Within r2SCAN, Hg2MgSSe2 [P-3m1] is found to have an enthalpy of formation of -0.48 eV per atom.
Within HSE06, Ag3TaS3Te [R3m] is found to have an enthalpy of formation of -0.55 eV per atom.
When InTe (I4/mcm) is measured, the formation enthalpy is -17.2 kcal/mol (298 K). Within HSE06, CsCl-type indium monotelluride (remark: doubtful: it includes the strain energy of another functional's geometry) is found to have an enthalpy of formation of -0.09 eV per atom.
Within AM05, La4H11F [Cm] (remark: doubtful: it includes the strain energy of another functional's geometry) is found to have an enthalpy of formation of -0.84 eV per atom.